Simulation summary

DFT (r2SCAN) gives Ag4Si2TeSSe4 in Pmc2_1 (2/2 superlattice) a mean electron effective mass of 0.17 electron masses.
DFT-PBEsol predicts that GeHfO3 in R3m has a mean electron effective mass of 0.62 electron masses.
DFT (r2SCAN) predicts that chalcopyrite MgSiAs2 in I-42d has a mean electron effective mass of 0.35 electron masses.
DFT (r2SCAN) predicts that CsZnAs in P6_3/mmc (remark: doubtful) has a mean electron effective mass of 0.09 electron masses.
DFT (r2SCAN) predicts that SnSe2 in I-42d has a mean electron effective mass of 0.26 electron masses. Experiment gives SnSe2 (trigonal, P-3m1) an electron mass of 2.9 m_e (density-of-states).
DFT-PBEsol gives BiNbO4 in P2/c a mean electron effective mass of 1.05 electron masses.
DFT (r2SCAN) gives AgAlS2 in P3m1 a mean electron effective mass of 0.22 electron masses.
r²SCAN+D3(BJ) gives Y2H2ClI3 in P3m1 a mean electron effective mass of 1.00 electron masses.
DFT (r2SCAN) gives Pb2Sn4S4TeSe in Cm (1/1 superlattice) a mean electron effective mass of 0.33 electron masses.
hybrid DFT (HSE06) predicts that BaSr2TeSe2 in Cc (remark: doubtful) has a mean electron effective mass of 0.38 electron masses.
rev-vdW-DF2 gives In2SeSH2 in Pm (2/2 superlattice) a mean electron effective mass of 0.27 electron masses.
TASK gives ordered InBr0.5Cl0.5 in P4/mmm (1/1 superlattice) a mean electron effective mass of 0.36 electron masses.
DFT (r2SCAN) predicts that CdHgC2N4 in R-3m (2/2 superlattice) has a mean electron effective mass of 0.88 electron masses.
MS0 predicts that In3GaTe2S2 in Pm has a mean electron effective mass of 0.23 electron masses.
DFT (LDA) gives Na2SrCaSb2 in P-4m2 (1/1 superlattice) a mean electron effective mass of 0.17 electron masses.
DFT (r2SCAN) predicts that Ga4P2SbAs in Cm (1 + 1 superlattice) has a mean electron effective mass of 0.09 electron masses.
mTASK predicts that CsAuTe in Cmcm has a mean electron effective mass of 0.54 electron masses.
rVV10 gives YLuH2ClI3 in P3m1 (1 + 1 superlattice) (remark: doubtful) a mean electron effective mass of 0.98 electron masses.
DFT (r2SCAN) predicts that MgAl2Se4 in P-42m has a mean electron effective mass of 0.23 electron masses.
DFT (r2SCAN) predicts that SrCaVO3 in P2/c (2 + 2 superlattice) (remark: not the ground state; doubtful) has a mean electron effective mass of 0.58 electron masses.
optB86b-vdW gives ScSF in P4/nmm a mean electron effective mass of 0.49 electron masses.
DFT (r2SCAN) predicts that B4SbAsP2 in Pm (2 + 2 superlattice) has a mean electron effective mass of 0.31 electron masses.
hybrid DFT (HSE06) predicts that NiPtO4 in P-3m1 (1/1 superlattice) has a mean electron effective mass of 1.10 electron masses.
DFT (LDA) predicts that CsAlBiH in P3m1 has a mean electron effective mass of 0.07 electron masses.
DFT (r2SCAN) gives rock-salt SrO a mean electron effective mass of 0.51 electron masses. Experimentally, SrO (Fm-3m) has an electron mass of 0.77 m_e (polaron, Hall mobility).
r²SCAN+D3(BJ) predicts that TiPt2S6 in R-3 has a mean electron effective mass of 1.44 electron masses.
MS0 predicts that Mg2SnGeO6 in C2/m (1/1 superlattice) has a mean electron effective mass of 0.28 electron masses.
DFT (r2SCAN) predicts that GdInO3 in P3m1 (1/1 superlattice) has a mean electron effective mass of 0.29 electron masses.
LDA+SOC predicts that LaGaTe2 in Pmn2_1 has a mean electron effective mass of 0.50 electron masses.
DFT (r2SCAN) predicts that HfSiO4 in I4_1/amd (remark: doubtful) has a mean electron effective mass of 4.68 electron masses.
DFT (r2SCAN) predicts that GeAsSe in C2/m (remark: doubtful) has a mean electron effective mass of 0.15 electron masses.
DFT (r2SCAN) gives ScN in P4_2/mnm a mean electron effective mass of 0.54 electron masses.